Computed values

Al1 As2 Ti1 (P-4m2) / GGA-PBE / formation energy from the elements -0.30 eV per atom